First-principles data

non-crystalline In–Ga–Zn oxide with [In]:[Ga]:[Zn] = 3:1:1, 12 non-hydroxyl O atoms (those within 4 Å of the defect) at interstitial H (charge -1; as a hydroxyl; nearest metals Zn at 2.6 Å, In at 2.9 Å, In at 2.9 Å, Ga at 3.0 Å and In at 3.1 Å)
functional: r²SCAN
remark: not checked against measurements; a learned potential made the glass; it may ionize in a larger cell; metals trap two of the electrons, and in HSE06 such forms are almost never as stable as charge +1; without the cell's charged background, about 0.2 eV higher per unit of positive charge
mean initial-state O 1s binding-energy shift (relative to the same atoms without the defect): -0.07 eV

amorphous InZnO_x (In/Zn = 5/1), 9 O atoms (those within 4 Å of the defect) at an O vacancy (charge 0; the missing O was bonded to 4 In; nearest metals In at 1.9 Å, In at 1.9 Å, In at 2.3 Å, In at 2.4 Å and In at 3.8 Å)
functional: r²SCAN
remark: not checked against measurements; a learned potential made the glass; it may ionize in a larger cell
mean initial-state O 1s binding-energy shift (relative to the same atoms without the defect): 0.13 eV

amorphous In-Zn oxide (In:Zn = 2:1), 11 O atoms (those within 4 Å of the defect) at interstitial H (charge -1; as H on metal; nearest metals In at 1.8 Å, In at 1.9 Å, Zn at 2.9 Å, In at 3.0 Å and In at 3.2 Å)
functional: r²SCAN
remark: not checked against measurements; a learned potential made the glass; usually not the lowest form at this charge; without the cell's charged background, about 0.2 eV higher per unit of positive charge
mean initial-state O 1s binding-energy shift (relative to the same atoms without the defect): -0.05 eV

non-crystalline In–Ga–Zn oxide with [In]:[Ga]:[Zn] = 1:2:1, 13 non-hydroxyl O atoms (those within 4 Å of the defect) at interstitial H (charge -1; as a hydroxyl; nearest metals In at 2.6 Å, In at 2.6 Å, Ga at 2.7 Å, Ga at 2.8 Å and Ga at 3.0 Å)
functional: r²SCAN
remark: not checked against measurements; a learned potential made the glass; metals trap two of the electrons, and in HSE06 such forms are almost never as stable as charge +1; includes a lasting rearrangement of the glass; without the cell's charged background, about 0.2 eV higher per unit of positive charge
mean initial-state O 1s binding-energy shift (relative to the same atoms without the defect): 0.24 eV

non-crystalline In–Ga–Zn oxide with [In]:[Ga]:[Zn] = 3:1:2, 12 non-hydroxyl O atoms (those within 4 Å of the defect) at interstitial H (charge +1; as a hydroxyl; nearest metals In at 2.5 Å, Ga at 2.5 Å, In at 2.6 Å, In at 2.7 Å and Zn at 2.8 Å)
functional: r²SCAN
remark: not checked against measurements; a learned potential made the glass; without the cell's charged background, about 0.2 eV higher per unit of positive charge
mean initial-state O 1s binding-energy shift (relative to the same atoms without the defect): 0.02 eV

non-crystalline In–Ga–Zn oxide with [In]:[Ga]:[Zn] = 2:1:1, 13 O atoms (those within 4 Å of the defect) at an O vacancy (charge +2; the missing O was bonded to 2 In and 1 Ga; nearest metals In at 2.0 Å, In at 2.3 Å, Ga at 2.5 Å, In at 3.1 Å and In at 3.4 Å)
functional: r²SCAN
remark: not checked against measurements; a learned potential made the glass; includes a lasting rearrangement of the glass; without the cell's charged background, about 0.2 eV higher per unit of positive charge
mean initial-state O 1s binding-energy shift (relative to the same atoms without the defect): 0.12 eV

a-HfO$_2$ on a-InGa$_3$Zn$_2$O$_8$, model's 49 O atoms bonded to three Hf in the amorphous HfO2 in a stack
functional: PBEsol on HSE06 geometries
remark: atoms' shifts narrowly missed their lab check; one small model of the interface
mean initial-state O 1s binding-energy shift (relative to the mean line inside the amorphous HfO2): 0.03 eV
lowest initial-state O 1s binding-energy shift (relative to the mean line inside the amorphous HfO2): -0.40 eV
highest initial-state O 1s binding-energy shift (relative to the mean line inside the amorphous HfO2): 0.40 eV

amorphous In-Zn oxide (In:Zn = 1:3), 12 non-hydroxyl O atoms (those within 4 Å of the defect) at interstitial H (charge +1; as a hydroxyl; nearest metals Zn at 2.4 Å, Zn at 2.5 Å, In at 2.6 Å, In at 2.7 Å and In at 2.7 Å)
functional: r²SCAN
remark: not checked against measurements; a learned potential made the glass; without the cell's charged background, about 0.2 eV higher per unit of positive charge
mean initial-state O 1s binding-energy shift (relative to the same atoms without the defect): 0.11 eV

amorphous InGaO_x (In/Ga = 1/5), 11 O atoms (those within 4 Å of the defect) at interstitial H (charge -1; as H on metal; nearest metals Ga at 1.5 Å, Ga at 3.0 Å, Ga at 3.0 Å, Ga at 3.2 Å and Ga at 3.3 Å)
functional: r²SCAN
remark: not checked against measurements; a learned potential made the glass; usually not the lowest form at this charge; without the cell's charged background, about 0.2 eV higher per unit of positive charge
mean initial-state O 1s binding-energy shift (relative to the same atoms without the defect): -0.14 eV

amorphous In-Ga-Zn oxide (In:Ga:Zn = 1:4:1), 9 non-hydroxyl O atoms (those within 4 Å of the defect) at interstitial H (charge -1; as a hydroxyl; nearest metals In at 2.4 Å, Ga at 2.5 Å, Ga at 2.7 Å, In at 2.8 Å and In at 2.8 Å)
functional: r²SCAN
remark: not checked against measurements; a learned potential made the glass; metals trap two of the electrons, and in HSE06 such forms are almost never as stable as charge +1; includes a lasting rearrangement of the glass; without the cell's charged background, about 0.2 eV higher per unit of positive charge
mean initial-state O 1s binding-energy shift (relative to the same atoms without the defect): -0.06 eV